Computed values

Crystal, Symmetry, Theory, E_form [eV atom⁻¹]
Sr2CdO3, P-3m1, MACE-MPA-0 (machine-learned potential), -2.29